{"compound": "the gas-phase abstraction PtCl2(CO)2 + H → PtCl(CO)2 + HCl", "method": "ωB97M-V//ωB97X-D3(BJ)", "remark": "this method missed its lab check on transition metals' reaction enthalpies; strong spin-orbit coupling is left out", "reaction enthalpy at 298 K [kJ/mol]": -111.4, "Gibbs energy of reaction at 100 °C and 1 bar [kJ/mol]": -135.1, "Gibbs energy of reaction at 200 °C and 1 bar [kJ/mol]": -141.1, "Gibbs energy of reaction at 300 °C and 1 bar [kJ/mol]": -146.8, "Gibbs energy of reaction at 400 °C and 1 bar [kJ/mol]": -152.2}